r2SCAN+rVV10 gives anion-substituted WZ AlN ([As] = 2.08% of anions) (σ = 0, Al48N47As supercell) a mean Bader charge of Al of 2.50 e, a mean Bader charge of N of -2.50 e and a mean Bader charge of As of -2.31 e. LAK ΔSCF on r2SCAN geometries gives a Ga atom (neighbours O at 1.83, 1.85 and 1.85 Å; H at 1.58 Å; nearest metal Zn at 2.95 Å; 1.58 Å from the defect) at interstitial H (charge -1; as H on metal; nearest metals Ga at 1.6 Å, Ga at 2.0 Å, Ga at 2.9 Å, In at 3.0 Å and Zn at 3.3 Å) in amorphous mixed oxide of indium, gallium and zinc in the atomic proportions 1:3:6 (remark: not checked against measurements; a learned potential made the glass; usually not the lowest form at this charge; without the cell's charged background, about 0.2 eV higher per unit of positive charge) a core-level Ga 2p binding-energy shift (relative to its element's mean in the defect-free film) of -0.39 eV. rev-vdW-DF2 on r2SCAN+rVV10 geometries gives the reaction Hf-O + H2 → Hf-H + H-O of one molecule with one Hf-O bond in HfAl2O5 glass (site-averaged over 3 representative bonds) (remark: the same calculation in r2SCAN+rVV10 missed its lab check on reaction energies; a learned potential made the glass; the search is unsure in glasses with a metal; at some sites the attacked bond doesn't fully break) a reaction energy (from the free gas and the empty glass, negative if favourable) of 2.04 eV. r²SCAN predicts that Mg on Al's site next to Si on Al's site in theta-Al2O3 (space group C2/m) (in its lowest form at each charge) (remark: not checked against measurements) has a lowest principal value of the elastic dipole (positive if it expands the crystal) (charge 0) of 0.4 eV, a middle principal value of the elastic dipole (positive if it expands the crystal) (charge 0) of 4.6 eV and a highest principal value of the elastic dipole (positive if it expands the crystal) (charge 0) of 5.5 eV. optB88-vdW//rev-vdW-DF2 gives the AlH3F* → AlH3* + F* step on Al-terminated D0₂₃-ZrAl3(110) (remark: this method puts whole depositions too far uphill) a reaction energy (each species adsorbed separately) of -0.21 eV. r2SCAN with semicore states predicts that a Zn atom (bonded to 5 O at 1.98 to 2.20 Å) in amorphous mixed oxide of indium, gallium and zinc in the atomic proportions 2:1:2 (melt-quench model no. 5, without defects) (remark: such values missed their lab check; a learned potential made the glass) has a quadrupole coupling C_Q of ⁶⁷Zn of 20.1 MHz. r²SCAN gives Br migration by the interstitial mechanism in TaN (space group P-6m2) (at rest Br takes a site of N and pushes that atom out, at the highest saddle for diffusion along [001], Br next to 3 N and 6 Ta) a vibrational energy ħω of Br in the fixed host (lower of two modes across the path) of 46 meV and a vibrational energy ħω of Br in the fixed host (higher of two modes across the path) of 49 meV. r²SCAN predicts that the complex formed by an Al dopant on a La site and a Zr dopant on a La site in A-lanthanum sesquioxide (charge -1, atom: O with 1 Al at 1.77 Å, 1 Zr at 2.38 Å and 2 La at 2.48 to 2.49 Å, 1.8 Å from the defect) has a Bader charge of O (ground state) of -1.53 e and a change in the Bader charge of O (from the perfect crystal) of -0.17 e. HSE06 gives the complex formed by a Hf dopant on a Zr site and a N dopant on an O site in monoclinic zirconium(IV) oxide (space group P21/c) (charge +2, spin 1/2, on the O site with 3 Zr at a mean 2.09 Å, about C1 symmetry, nucleus: O with 1 N at 1.38 Å and 3 Zr at 2.29 to 2.31 Å, 1.38 Å from the atom with the most spin) a principal ¹⁷O hyperfine value (smallest in size) of 7.94 MHz, a principal ¹⁷O hyperfine value (middle in size) of 11.7 MHz, a principal ¹⁷O hyperfine value (largest in size) of -59.9 MHz and a core-polarization part of the isotropic ¹⁷O hyperfine coupling of 17.3 MHz. transition-state theory on RPBE//r2SCAN+rVV10 gives the reaction SiHCl3(g) + H* → SiHCl2* + HCl(g) (exchange with a surface group; the two bonds swap partners) at a surface Ge atom on H-covered Ge(001)-2×1 (2.56 nm² cell) (remark: not checked against measurements) a log10 of the rate of crossing the barrier in s⁻¹ (from the gas at 1 Torr, per free site, 300 °C) of -18.9, a log10 of the rate of crossing the barrier in s⁻¹ (from the gas at 1 Torr, per free site, 400 °C) of -15.7 and a log10 of the rate of crossing the barrier in s⁻¹ (from the gas at 1 Torr, per free site, 500 °C) of -13.4. PW6B95-D3(BJ)//ωB97X-D3(BJ) gives the reactant complex of the gas-phase protolysis MoCp2Cl2 + CH3OH → Mo(CH3O)CpCl2 + CpH (multiplicity: singlet) (remark: not checked against measurements) an enthalpy at 298 K relative to the separated reactants of -39.9 kJ/mol. r2SCAN+rVV10 gives trimethylsilyldimethylamine adsorbed on unpassivated gold (111) (0.86 intact molecules per nm²) (remark: the real surface's reconstruction is left out) a deformation energy of the surface of 0.05 eV, a deformation energy of the adsorbate of 0.13 eV, an interaction energy of the deformed adsorbate and surface of -1.18 eV and a nonlocal dispersion term of the adsorption energy of -0.64 eV. r²SCAN predicts that C trapped at a vacancy of N in Nb2N (space group P-31m) (the lowest of the inequivalent N sites, C next to 6 Nb) has a shortest C-Nb distance of 2.19 Å and a distance of C from the nearest ideal N site (a vacated one) of 0.00 Å. r2SCAN+rVV10 predicts that the band of the O-H stretch of hydrogen-bonded OH bonded to Si (2 modes per cell) at the reacting site before the step Hf-O-H* + InMe3 → Hf-O-InMe2* + CH4 (earlier: HfCl4 binds at O-H and loses Cl as HCl, then H2O replaces the grafted group's Cl with OH, releasing HCl (three times)) on α-cristobalite SiO2(101) surface with 4.9 single silanol groups per nm² (1.6 nm² surface cell) (remark: not checked against measurements) has an infrared intensity (per cell, field normal to the surface) of 440 km/mol. r²SCAN gives an O atom (bonded to 4 In; 3.71 Å from the defect) at an O vacancy holding one H (charge +1; as H on metal; the missing O was bonded to 2 In and 1 Ga; nearest metals Ga at 1.9 Å, In at 2.1 Å, In at 2.2 Å, In at 3.4 Å and In at 3.6 Å) in amorphous In-Ga oxide (In:Ga = 2:1) (remark: not checked against measurements; a learned potential made the glass; without the cell's charged background, about 0.2 eV higher per unit of positive charge; with the core hole its sign may differ) an initial-state O 1s binding-energy shift (relative to its element's mean in the defect-free film) of 0.02 eV and an initial-state O 1s binding-energy shift (relative to the same atom without the defect) of 0.00 eV. r2SCAN molecular dynamics predicts that one impact of a neutral 50 eV Ar atom on p(2×1)-O/Mo(110) with O at 0.5 ML in 3-fold hollow sites (normally incident, offset 0.1 Å from the centre of the widest interatomic gap at the top, straight-line path 1.57 Å from one Mo 0.1 Å below the top and 1.60 Å from a second Mo 0.1 Å below the top, T_s = 0 K, depth positive into the host from its highest atom, negative above) (remark: one trajectory, not a mean) has a kinetic energy of the projectile (at 28.3 fs) of 21.46 eV, a kinetic energy of the projectile (at 34.9 fs) of 16.76 eV, a kinetic energy of the projectile (at 39.4 fs) of 2.28 eV, a kinetic energy of the projectile (at 51.9 fs) of 4.65 eV, a kinetic energy of the projectile (at 76.1 fs) of 6.39 eV and a kinetic energy of the projectile (at 110 fs) of 7.24 eV. PBE0-D3(BJ) on r2SCAN+rVV10 geometries predicts that one CO molecule in amorphous TiSi2O6 (at one cell's bottleneck, in a ring of 1 Ti, 7 Si and 8 O atoms, centred 1.7 Å from the nearest atom of the undisturbed glass, closest contact O to O 2.58 Å) (remark: not checked against measurements; a learned potential made the glass) has a barrier to permeation (highest point of the easiest path through the glass, relative to the free gas) of 0.94 eV and a barrier to diffusion (highest point of the easiest path through the glass, relative to the lowest site) of 1.44 eV. DD-r2SCAN gives interstitial O in β-Ga2O3 (space group C2/m) (net spin 0 μB at charge 0 and 1 μB at charge -1, in a metastable form at charge 0) (remark: a lower electronic state was found; one charge is never the lowest (negative U); such values missed their lab check) a vertical photoionization energy (electron release from charge -1) of 4.43 eV. r²SCAN predicts that a Ga atom (bonded to 4 O; 3.35 Å from the defect) at an O vacancy (charge +2; the missing O was bonded to 2 Ga and 1 Zn; nearest metals Zn at 2.8 Å, Ga at 2.9 Å, Ga at 3.0 Å, Zn at 3.0 Å and Ga at 3.3 Å) in amorphous Ga-Zn mixed oxide with a molar Ga-to-Zn ratio of 1:2 (remark: not checked against measurements; a learned potential made the glass; includes a lasting rearrangement of the glass; without the cell's charged background, about 0.2 eV higher per unit of positive charge; with the core hole its sign may differ) has an initial-state Ga 1s binding-energy shift (relative to its element's mean in the defect-free film) of 0.30 eV and an initial-state Ga 1s binding-energy shift (relative to the same atom without the defect) of 0.10 eV. r2SCAN + T-matrix predicts that substitutional O in cubic diamond (carbon) (q = +1, 1 unpaired spin) (remark: not checked against measurements; leaves out scattering by the defect's spin or reorientation) has a lowest resonant phonon-scattering frequency (sharp or broad, from the scattering phase shifts) of 16 THz. ωB97M-V//ωB97X-D3(BJ) gives the gas-phase reaction (EtCp)Rh(CO)₂ + HCOOH → Rh(HCOO)(CO)2 + EtCpH (EtCpH: 1-ethylcyclopentadiene) (remark: this method missed its lab check on activation energies; part of the path wasn't followed, so the barrier may be higher) an activation enthalpy at 298 K (from separated reactants, singlet path) of 93.7 kJ/mol. LAK on r2SCAN geometries predicts that an In atom (bonded to 6 O at 2.10 to 2.45 Å) in amorphous mixed oxide of indium, gallium and zinc in the atomic proportions 3:1:1 (melt-quench model no. 6, without defects) (remark: such values missed their lab check, which had only other elements; a learned potential made the glass) has a quadrupole coupling C_Q of ¹¹⁵In of -140 MHz. HSE06 on r2SCAN geometries predicts that an O atom (bonded to 4 In; 2.64 Å from the defect) at an O vacancy holding one H (charge +1; as H on metal; the missing O was bonded to 4 In; nearest metals In at 2.0 Å, In at 2.2 Å, In at 2.4 Å, In at 2.6 Å and In at 3.3 Å) in amorphous In-Ga mixed oxide with a molar In-to-Ga ratio of 3:1 (remark: such values missed their lab check; a learned potential made the glass) has a quadrupole coupling C_Q of ¹⁷O of 1.38 MHz. PBEsol at r2SCAN's lattice predicts that the complex formed by a Cd dopant on a Ga site and an interstitial Be atom in wurtzite gallium mononitride (space group P63mc) (charge +1, C1 but nearly Cs symmetry, local vibrational mode: the 3rd highest of 7, in a phonon gap) (remark: its lab check passed, but had no case like this) has a harmonic wavenumber of 497 cm-1. binary-encounter-Bethe (BEB) theory on G0W0 levels//ωB97X-D3(BJ) predicts that gaseous CHFI (name: fluoroiodomethyl radical) (remark: not checked against measurements) has an electron energy at the peak of the ionization cross section of 70 eV. HISS gives interstitial H near the interface of amorphous Al2O3 on amorphous SiO2 (3.0 Å into the amorphous Al2O3 from interface 1, bonded to 1 O at charge +1, bonded to 2 Al at charge -1) (remark: one site in one model; a metastable level in HSE06; includes a wider rearrangement of the stack; the H stays a proton, with its electrons on the stack's own atoms; its depth differs with its charge; the same calculation in HSE06 missed its lab check) a transition level above valence band of amorphous Al2O3 (+1/0) of 5.38 eV. dielectric-dependent r2SCAN hybrid on r2SCAN geometries predicts that nitrogen on the carbon sublattice at the C-core 90° Shockley partial dislocation in SiC (carborundum) (space group F-43m) (Burgers vector 1/6⟨112⟩, line along ⟨110⟩, glide plane (111), core structure: glide set, with the double-period reconstruction, one defect per 12.3 Å of line) (remark: the same calculation in r2SCAN missed its lab check in Si) has a binding energy to the dislocation (positive if they attract, charge +1) of 0.48 eV. RPBE//r2SCAN+rVV10 predicts that F-covered Ru(10-10) at a coverage of 6.5 F atoms/nm², starting from the clean surface (0.92 nm² supercell) (remark: its electronic state is in doubt; r2SCAN+rVV10 missed its lab check on level shifts; r2SCAN+rVV10's magnetism here may be an artefact) has a work function of 6.12 eV and a change in work function from the unmodified surface of 1.55 eV. harmonic transition-state theory on RPBE//rev-vdW-DF2 gives the reaction chd* → cyclo[CH2CHCHCHCHCH]* + H* on Rh(111) precovered with 1.9 (MeCp) per nm² (1.57 nm² cell, chd: 1,3-cyclohexadiene) (remark: the saddle is mainly another motion than the bond's breaking; may be too fast, as any rise to the separated fragments isn't counted) a log10 of the forward rate constant in s⁻¹ (200 °C) of 9.1, a log10 of the forward rate constant in s⁻¹ (300 °C) of 9.8 and a log10 of the forward rate constant in s⁻¹ (400 °C) of 10.3. HSE06 gives P on In's site next to P on In's site in zinc-blende InP (space group F-43m) (charge -1, spin 1/2, about C1 symmetry, nucleus: P with 3 In at 2.54 to 2.56 Å and 1 P at 2.70 Å, 2.7 Å from the atom with the most spin) (remark: this charge is never the stable one; the isotropic part lacks core polarization) an isotropic ³¹P hyperfine coupling a of 1122 MHz and an axial ³¹P hyperfine coupling b (A∥ = a + 2b) of 35.8 MHz. harmonic transition-state theory on optB88-vdW//rev-vdW-DF2 predicts that the dissociation of SiH2Cl2* into SiH2Cl* and Cl* on the Si-terminated C54 TiSi2(111) surface precovered with 15.4 F atoms/nm² (supercell area of 1.36 nm²) (remark: the same calculation in rev-vdW-DF2 missed its lab check on clean surfaces' barriers; the surface itself rearranges; the layer rearranges into a lower form than its reference; the layer has a lower arrangement that the search missed; counts from the reactant's rearranged layer; may include a further rebuilding of the surface) has a log10 of the forward rate constant in s⁻¹ (200 °C) of -6.3, a log10 of the forward rate constant in s⁻¹ (300 °C) of -3.3 and a log10 of the forward rate constant in s⁻¹ (400 °C) of -1.1. PBEsol on HSE06 geometries gives an Y dopant on a Zr site in ZrSiO4 (zirconium(IV) silicate) (space group I41/amd) (charge +1, spin 1, about C1 symmetry, nucleus: Y with 8 O at 2.20 to 2.61 Å, part of the defect, 2.61 Å from the atom with the most spin) (remark: the isotropic part lacks core polarization) an isotropic ⁸⁹Y hyperfine coupling a of 0.46 MHz and an axial ⁸⁹Y hyperfine coupling b (A∥ = a + 2b) of 0.48 MHz.